r²SCAN run on glassy Si77N17O6 (at.%, 2.220 g/cc) (remark: a learned potential made the glass) finished: static relative permittivity = 14.403